Calculated properties

## Al<sub>3</sub>Ni<sub>4</sub> in I4/mmm, tetragonal, lattice fixed to that of Ti<sub>3</sub>Ni<sub>4</sub>
PBEsol results
near-Fermi-level density of states (DOS, window half-width ≈ 0.2 eV): 0.650 states/eV per atom

## Fe4IrGa5 in P4/mmm
PBEsol results
atomic volume: 12 Å3/atom